diamond cubic silicon [Fd-3m], complex of the Cr interstitial and a substitutional Zn atom, charge 0, spin 2, about Cs symmetry, nucleus: Cr with 1 Zn at 2.45 Å and 9 Si at 2.54 to 2.84 Å, part of the defect and with the most spin / HSE06 hybrid DFT (remark: transition-metal guests' couplings missed their lab check; the orbital term is left out, and may be large) / ⁵³Cr hyperfine tensor eigenvalue with the smallest absolute value 10.4 MHz / ⁵³Cr A-tensor principal component of second-largest magnitude 18.6 MHz / strongest principal component of the chromium-53 hyperfine interaction 19.2 MHz / core-electron part of the ⁵³Cr isotropic HFCC 49.8 MHz
wurtzite aluminum nitride, Cr substitutional on Al, charge 0, spin 3/2, about Cs symmetry, nucleus: Cr with 4 N at 1.95 to 1.98 Å, part of the defect and with the most spin / HSE06 hybrid DFT (remark: transition-metal guests' couplings missed their lab check; the orbital term is left out, and may be large) / ⁵³Cr hyperfine tensor eigenvalue with the smallest absolute value 16.8 MHz / ⁵³Cr A-tensor principal component of second-largest magnitude 18.4 MHz / strongest principal component of the chromium-53 hyperfine interaction 31.0 MHz / core-electron part of the ⁵³Cr isotropic HFCC 51.3 MHz